DFT results

Q: What does RPBE+D3 give for a sheet of Sb4SeTe5 (P2/m) (2 layers)?
A: The EA is 4.0 eV.